Within a collision-limit estimate on CCSD(T)//PBE0-D3(BJ), the gas-phase reaction SnCl2(PMe3) → SnCl2 + PMe3 (remark: not checked against measurements) is found to have an upper bound on log10(k∞/s⁻¹) at 200 °C of 6.8, an upper bound on log10(k∞/s⁻¹) at 300 °C of 8.8 and an upper bound on log10(k∞/s⁻¹) at 400 °C of 10.2.